First-principles data

* β-Mo2ZrO8, +2% uniaxial deformation along [100]: r2SCAN meta-GGA total (electronic + ionic) dielectric constant 14.1
* hexagonal GaBr2I [P6_3/mmc, no. 194]: DFT (PBEsol) (remark: doubtful) total (electronic + ionic) dielectric constant 15.2
* tetragonal ZnCdBe2Te4 [I-4, no. 82]: DFT (PBEsol) total (electronic + ionic) dielectric constant 10.5
* trigonal ZnCdSSe [P3m1, no. 156]: r2SCAN meta-GGA total (electronic + ionic) dielectric constant 9.2
* triclinic In2ZnS2TeSe [P1, no. 1]: DFT (PBEsol) (remark: doubtful) total (electronic + ionic) dielectric constant 11.6
* orthorhombic Al3GaYN5 [Imm2, no. 44], +1% isotropic strain within the (100) plane: DFT (PBEsol) total (electronic + ionic) dielectric constant 10.9
* orthorhombic CdCs2S2 [Ibam, no. 72], +1.6% isotropic strain within the (010) plane: r2SCAN meta-GGA total (electronic + ionic) dielectric constant 9.3
* monoclinic ordered Mg0.8Hg0.2O [C2/m, no. 12]: DFT (PBEsol) total (electronic + ionic) dielectric constant 17.5
* tetragonal AgPN2 [I-42d, no. 122]: DFT (PBEsol) total (electronic + ionic) dielectric constant 11.5
* β-Ge3N4 [P6_3/m, no. 176]: DFT (PBEsol) total (electronic + ionic) dielectric constant 10.2; vs experiment: Ge3N4 (phase not stated): static permittivity 6.5 (film)
* triclinic ordered Ga2Te1.5Se1.5 [P1, no. 1], at a pressure of 8 GPa: r2SCAN meta-GGA total (electronic + ionic) dielectric constant 12.4
* tetragonal Cu2SrO2 [I4_1/amd, no. 141], -2% uniaxial deformation along [001]: DFT (PBEsol) total (electronic + ionic) dielectric constant 16.9
* monoclinic RbCsP2F8 [C2, no. 5], lattice parameters set to CsRbAs2F8 values: DFT (PBEsol) total (electronic + ionic) dielectric constant 9.7
* InB3N4 [P-43m]: DFT (PBEsol) total (electronic + ionic) dielectric constant 13.2
* GaAsS4 [I-4], at 1.5 GPa: r2SCAN meta-GGA total (electronic + ionic) dielectric constant 8.7
* triclinic Zn6S2TeSe3 [P1, no. 1], -1.5% uniaxial deformation along [001]: DFT (PBEsol) total (electronic + ionic) dielectric constant 10.2
* Rb2SrSn2Se4 [C2/m]: r2SCAN meta-GGA (remark: doubtful) total (electronic + ionic) dielectric constant 15.5
* 33R-SiC, +1% isotropic strain within the (11-20) plane: DFT (PBEsol) total (electronic + ionic) dielectric constant 10.7; vs experiment: unstrained SiC (6H, P63mc): static permittivity 9.7 (298 K)
* Sb2GeO5 [Cmc21]: DFT (PBEsol) total (electronic + ionic) dielectric constant 34.2
* orthorhombic AlInSc2N4 [Cmmm, no. 65]: DFT (PBEsol) (remark: doubtful) total (electronic + ionic) dielectric constant 45.7
* orthorhombic ZnCu2SiS4 [Pmn2_1, no. 31], at a pressure of 10 GPa: r2SCAN meta-GGA total (electronic + ionic) dielectric constant 8.5
* rhombohedral CaKI3 [R-3, no. 148]: DFT (PBEsol) total (electronic + ionic) dielectric constant 6.0
* RbIn2TlSe4 [P-6m2], +2% biaxial strain in the (10-10) plane: r2SCAN meta-GGA total (electronic + ionic) dielectric constant 20.3
* tetragonal CaCs2Cl4 [I4/mmm, no. 139]: r2SCAN+D4 total (electronic + ionic) dielectric constant 7.4